## Hf3NbMo2N6 [R3], Ta substituting for Nb, 1 in 4
PET-OMat-S (machine-learned potential) results
substitutional energy: -0.10 eV

## Rb2ZrF6 [P-3m1], S substituting for F, 1 in 18
DFT (r2SCAN) results
substitutional energy: 5.65 eV

## Cs2NaYbCl6 [Fm-3m], Ca substituting for Na, 1 in 4
hybrid DFT (HSE06) results
substitutional energy: -5.34 eV

## Pt3Si [Pnma, No. 62], Ge incorporated on the Si sublattice, 1-in-8 replacement
DFT (PBEsol) results
substitutional energy: 0.94 eV